Cd2Hg4STe5 (P3m1) by PBEsol → bulk modulus 43 GPa